Calculated properties

crystal & space group & functional & remark & formation energy referenced to the Pm-3 phases of Zr$_{6}$AuSn and Hf$_{6}$AuSn [meV atom⁻¹] \\
\hline
SnAuZr$_{3}$Hf$_{3}$ & R3, #146 & optB88-vdW & doubtful: it includes the strain energy of another functional's geometry & 3.486 \\